First-principles data

| compound | system | functional | remark | E_ads of the molecule (negative = bound) [eV] |
|---|---|---|---|---|
| amorphous SiO2 surface bearing 4.1 OH groups per nm² | tetrakis(dimethylamido)hafnium adsorbed on a full inhibitor layer of benzotriazole (bound by benzotriazole + OH* → C6H4N3* + H2O; 2.1 per nm²), in-plane cell area 1.45 nm² | ωB97M-V//r2SCAN+rVV10 | not checked against measurements; one patch of a glass that a learned potential made; the slab has a lower form | -1.01 |